DFT results

Pd14AuSb (Amm2) / r2SCAN / electrons per atom (filled shells, Sb 5p) 3.0 / band centre from the Fermi level (filled shells, Sb 5p) -5.04 eV
Al1 La2 Pt3 Sn4 (#115) / r2SCAN / colour CIELAB (L*) 76 / colour CIELAB (a*) 0.00 / colour CIELAB (b*) 0.00 / colour CIELAB (C*) 0.00